DFT results

ThRu4Ge2 [P42/mnm] by r2SCAN meta-GGA → net spin moment 0.0 μ_B/atom
In2W2O7 [Pbam] by r2SCAN meta-GGA → net spin moment 0.0 μ_B/atom
Cu2ZnSiTe4 [I-4] by r2SCAN meta-GGA → net spin moment 0.0 μ_B/atom
FeCO3 [C2/c] by r2SCAN+U → net spin moment 0.0 μ_B/atom
H4 In1 S8 Sc3 [P3m1] by r2SCAN meta-GGA → net spin moment 0.0 μ_B/atom
Cd1 La1 Nb1 O7 Ti1 [Imma] by DFT (PBEsol) → net spin moment 0.0 μ_B/atom
Al8 Li1 O18 Rb1 V2 [P-3m1] by r2SCAN meta-GGA → net spin moment 0.0 μ_B/atom
As4 Cd2 Ge1 Si1 [I-4] by r2SCAN+rVV10 → net spin moment 0.0 μ_B/atom
Mg1 Rh2 Y2 [P4/mbm] by DFT (PBEsol) → net spin moment 0.0 μ_B/atom
Ir1 O4 Sn1 [Cmmm] by r2SCAN meta-GGA → net spin moment 0.0 μ_B/atom
Ag7Hg4AlSn3TcTe8Se8 [P1] by r2SCAN+rVV10 → net spin moment 0.2 μ_B/atom
Al3 Ba2 Ir5 Sc8 [I4/mmm] by DFT (PBEsol) → net spin moment 0.0 μ_B/atom